Simulation summary

CrB-type scandium monosilicide, Ti_Sc center, on 1 of 14 sublattice sites by vdW-DF -> near-Fermi-level density of states (DOS, window half-width ≈ 0.4 eV) 0.551 states/eV per atom
NiBiTe (space group Pmn21), Cu substituting for Ni, 1 in 8 by DFT (PBEsol) -> near-Fermi-level density of states (DOS, window half-width ≈ 0.4 eV) 0.499 states/eV per atom
Ti6FeGe2 (space group P-62m), neutral Ge vacancy, 27-atom cell by HSE06 hybrid DFT -> near-Fermi-level density of states (DOS, window half-width ≈ 0.4 eV) 0.714 states/eV per atom
Hf2Pd3Ag (space group P4mm), Hf_Pd^{0} center (next to 1 Ag, 5 Hf and 4 Pd), 24-atom supercell by DFT (PBEsol) -> near-Fermi-level density of states (DOS, window half-width ≈ 0.4 eV) 0.527 states/eV per atom
Y2HfIrSi2 (space group P-4m2) by DFT (PBEsol) -> near-Fermi-level density of states (DOS, window half-width ≈ 0.4 eV) 0.751 states/eV per atom
B2 VRu, Lu_V center, with 12.5% lutetium by MS0 -> near-Fermi-level density of states (DOS, window half-width ≈ 0.4 eV) 0.744 states/eV per atom
SrMnP (space group P4/nmm), P_Mn^{0} center, 24-atom supercell by DFT (PBEsol) (remark: doubtful) -> near-Fermi-level density of states (DOS, window half-width ≈ 0.4 eV) 0.767 states/eV per atom, spin polarization near the Fermi level -14.40 %, total spin moment per cell 7.398 Bohr magnetons, largest on-site spin moment 1.770 Bohr magnetons
Ru2PtGa4 (space group I4/mmm), Ir_Pt center, on 1 of 4 sublattice sites by r2SCAN meta-GGA -> near-Fermi-level density of states (DOS, window half-width ≈ 0.4 eV) 0.337 states/eV per atom
Ru7Rh (space group P-6m2), Mn_Ru center (site 4 of 4), with 3.57% manganese by DFT (PBEsol) -> near-Fermi-level density of states (DOS, window half-width ≈ 0.4 eV) 0.875 states/eV per atom, spin polarization near the Fermi level 0.68 %, total spin moment per cell 1.011 Bohr magnetons, largest on-site spin moment 1.482 Bohr magnetons
Y5Au2Sb (space group I4/mcm) by r2SCAN meta-GGA -> near-Fermi-level density of states (DOS, window half-width ≈ 0.4 eV) 0.780 states/eV per atom
MoPt6Ni5 (space group Cmmm) by r2SCAN meta-GGA -> near-Fermi-level density of states (DOS, window half-width ≈ 0.4 eV) 0.955 states/eV per atom, spin polarization near the Fermi level -43.77 %, largest on-site spin moment 0.888 Bohr magnetons
Zn2V3MnO8 (space group C2/m), Vac_V^{0} center (site 1 of 2), 28-atom supercell by DFT (PBEsol) -> near-Fermi-level density of states (DOS, window half-width ≈ 0.4 eV) 0.520 states/eV per atom, spin polarization near the Fermi level -31.13 %, total spin moment per cell 1.656 Bohr magnetons, largest on-site spin moment 2.408 Bohr magnetons
Zr2Sn3PtSe6Te6 (space group Cm) by r2SCAN+D3(BJ) -> near-Fermi-level density of states (DOS, window half-width ≈ 0.4 eV) 0.170 states/eV per atom, energy relative to the composition-weighted average of ZrPt2Se3Te3 and ZrSn2Se3Te3 in their P3m1 forms -17.27 meV/atom
Ni7Au2 (space group P-31m), V_Au^{0} center, 27-atom supercell by r2SCAN+rVV10 -> near-Fermi-level density of states (DOS, window half-width ≈ 0.4 eV) 0.984 states/eV per atom, spin polarization near the Fermi level -68.03 %, total spin moment per cell 16.99 Bohr magnetons, largest on-site spin moment 0.939 Bohr magnetons
ordered In0.25Ga0.75P (space group Pm-3m) by TPSS -> near-Fermi-level density of states (DOS, window half-width ≈ 0.4 eV) 0.456 states/eV per atom
Au14CuGe (space group Amm2), V_Au^{0} center (site 1 of 7), 32-atom supercell by OFR2 -> near-Fermi-level density of states (DOS, window half-width ≈ 0.4 eV) 0.337 states/eV per atom
Hf4Ti2CN5 (space group P1) by r2SCAN+SOC -> near-Fermi-level density of states (DOS, window half-width ≈ 0.4 eV) 0.310 states/eV per atom
ordered PtSe1.2Te0.8 (space group P-1) by optB88-vdW -> near-Fermi-level density of states (DOS, window half-width ≈ 0.4 eV) 0.321 states/eV per atom
WIrNi4 (space group F-43m) by SG4 -> near-Fermi-level density of states (DOS, window half-width ≈ 0.4 eV) 1.056 states/eV per atom
BeCdPb2As4 (space group I-42m) by r2SCAN meta-GGA -> near-Fermi-level density of states (DOS, window half-width ≈ 0.4 eV) 0.145 states/eV per atom
ZnIn2 (space group Fm-3m), Ag_In center, on 1 of 16 sublattice sites by r2SCAN+SOC (remark: doubtful) -> near-Fermi-level density of states (DOS, window half-width ≈ 0.4 eV) 0.354 states/eV per atom
infinite-layer CaCuO2, Sc_Ca center, on 1 of 8 sublattice sites by HSE06 hybrid DFT -> near-Fermi-level density of states (DOS, window half-width ≈ 0.4 eV) 0.127 states/eV per atom
Pd5AgSi (space group P4/mmm), Cd substituting for Ag, 1 in 4 by MS1 -> near-Fermi-level density of states (DOS, window half-width ≈ 0.4 eV) 0.570 states/eV per atom
ordered ScAl1.5In0.5Te4 (space group C2/m) by BEEF-vdW -> near-Fermi-level density of states (DOS, window half-width ≈ 0.4 eV) 0.392 states/eV per atom